crystal, case, method, remark, result
(2×1)-reconstructed Si₀.₅Ge₀.₅(100) surface with each dimer atom terminated by one hydrogen atom, "etch step (*Ge)(*GeH)(*Si)Si(OH) + H2O(g) + H2O(g) → (*Ge)(*GeH)Si(OH)2 + *SiH + H2O(g) (H2O breaking the Si-Si back bond, with a second H2O as the proton's relay), 1.22 nm² surface cell, reaction at Si breaking its 2.36 Å bond, initial-state bond distances 1.66 Å (O), 2.36 Å (Si), 2.41 Å (Ge) and 2.47 Å (Ge)", transition-state theory on HSE06-D3(BJ)//r2SCAN+rVV10 with a ωB97M-V cluster correction, r2SCAN+rVV10 missed its lab check on barriers; one random arrangement of the alloy, log10(k/s⁻¹) for barrier crossing from the adsorbed state at 25 °C -15.3; log10(k/s⁻¹) for barrier crossing from the adsorbed state at 250 °C -4.2; log10(k/s⁻¹) for barrier crossing from the adsorbed state at 600 °C 1.7
OH-terminated amorphous SiO₂ (4.1 OH nm⁻²), "reaction O-H* + SiH(NMe2)3 → O-Si(NMe2)3* + H2 (first ligand exchange), 1.45 nm² surface cell", transition-state theory on HSE06-D3(BJ)//r2SCAN+rVV10 with a ωB97M-V cluster correction, r2SCAN+rVV10 missed its lab check on barriers; one patch of a glass that a learned potential made, log10(k/s⁻¹) from the adsorbed state at 100 °C -10.6; log10(k/s⁻¹) from the adsorbed state at 200 °C -5.5; log10(k/s⁻¹) from the adsorbed state at 300 °C -2.2; log10(k/s⁻¹) from the adsorbed state at 400 °C 0.2
Si(001)-(2×1) with no spectator adsorbates around the reaction site, "reaction Al(CH3)2* → AlCH3* + CH3* (decomposition of an adsorbed fragment; the group's CH3 moves to a surface Si atom that is three or more bonds from its site, and its Al atom bonds to a surface Si atom that is two bonds from its site) at the two atoms of one dimer (Si-Al(CH3)2 and Si-CH3), surface cell area 2.36 nm²", transition-state theory on rev-vdW-DF2//r2SCAN+rVV10, "r2SCAN+rVV10 missed its lab check on barriers; a state with two lone dangling bonds may have a lower, spin-polarized form; the surface rearranged as it relaxed", log10(k/s⁻¹) from the start of the reaction path at 400 °C 9.7; log10(k/s⁻¹) from the start of the reaction path at 600 °C 10.3; log10(k/s⁻¹) from the start of the reaction path at 800 °C 10.7; log10(k/s⁻¹) from the start of the reaction path at 1000 °C 11.0